Computed values

## gaseous ZnEt2(NCMe), name: (acetonitrile)diethylzinc
binary-encounter-Bethe (BEB) theory on G0W0 levels//ωB97X-D3(BJ) results
remark: not checked against measurements
electron-impact total ionization cross section (TICS) at 10 eV: 0.479 Å²
electron-impact total ionization cross section (TICS) at 12 eV: 1.23 Å²
electron-impact total ionization cross section (TICS) at 15 eV: 3.58 Å²
electron-impact total ionization cross section (TICS) at 20 eV: 8.29 Å²
electron-impact total ionization cross section (TICS) at 30 eV: 15.3 Å²
electron-impact total ionization cross section (TICS) at 50 eV: 21.1 Å²